At the LAK level, Sc5YN6 [P2/m] (remark: doubtful: it includes the strain energy of another functional's geometry) shows an E_f of -2.03 eV/atom. According to HSE06, Ca2Li3 [P-3m1] has a density of states within about 0.2 eV of the Fermi energy of 0.448 states/eV per atom. At the HSE06 level, AlBAs2 [P-4m2] (-2% isotropic strain within the (100) plane) shows a calculated minimum direct band gap of 0.965 eV. At the MACE-MPA-0 (machine-learned potential) level, Ge3N2O3 [Cmcm] shows a Voigt–Reuss–Hill shear modulus of 75.60 GPa, a Hill-averaged Young's modulus of 192.6 GPa, a ν (Hill average) of 0.274, a polycrystalline longitudinal sound velocity of 6.663 km s⁻¹, a shear sound speed (polycrystalline) of 3.719 km s⁻¹ and a Debye temperature from elastic constants of 551.6 K. At the HSE06 level, GaAl2As3 [Imm2] (external pressure of 3 GPa) shows a calculated minimum direct band gap of 2.423 eV. At the PBEsol level, EuAgSn3 [I4mm] shows a density of states within about 0.2 eV of the Fermi energy of 0.423 states/eV per atom, a DOS spin polarization near EF of 33.89 % and a maximum spin magnetic moment on a single atom of 6.945 Bohr magnetons. At the HSE06 level, Nb6PtAu [Pm-3] shows a calculated E_gap of 0.00 eV. According to MACE-MPA-0 (machine-learned potential), Cr5Te [Cmmm] (external pressure of 8 GPa) (remark: without LO-TO splitting) has an ω_max(Γ) of 261 cm^-1. According to PBEsol, Zn4InGaO7 [P63/mmc] (+3% uniaxial strain along [1-100]) (remark: without LO-TO splitting) has an ω_max(Γ) of 614 cm^-1. At the r2SCAN level, SrMgGa3 [I-4m2] (cell parameters taken from SrMgAl3) shows a nearest-neighbor distance averaged over all atoms of 2.837 angstrom and an average distance from the Ga site to its first coordination shell of 2.750 angstrom. At the r2SCAN level, wurtzite-stannite Cu2ZnSiS4 (uniaxial strain ∥ [001]: +2.25%, transverse dimensions constant) shows a low-frequency dielectric constant of 9.0. At the rSCAN level, ordered FrK2I2Br0.5Cl0.5 [Cm] (remark: doubtful) shows a hole effective mass (harmonic mean over directions) of 1.926 mₑ.